Calculated properties

Compound, Symmetry, Method, V/N [Å³/atom]
monoclinic Zr2NiAs, "P21/m, No. 11", r²SCAN, 18.6
Cs3Si5H, P63/mmc, r2SCAN+rVV10, 36.0